First-principles data

[DFT-HSE06] FeSi4As2P2 (P1): energy of mixing from FeSi4P4 and FeSi4As4 in the P1 structure = 15.14 meV/atom